First-principles data

| crystal | system | method | Bader charge of the reacting Mo atom at the transition state [e] | Bader charge of the reacting O atom at the transition state [e] | Bader charge of the reacting Hf atom at the transition state [e] | Bader charge of the reacting Cl atom at the transition state [e] |
|---|---|---|---|---|---|---|
| pristine Mo(110) | reaction [C2H5O]* + HfCl4 → Cl* + [C2H5O]HfCl3 at a full inhibitor layer of ethanol (bound by EtOH → C2H5O* + ½ H2; 5.9 per nm²), supercell area of 1.54 nm² | r2SCAN+rVV10 | 0.32 | -1.21 | 2.47 | -0.71 |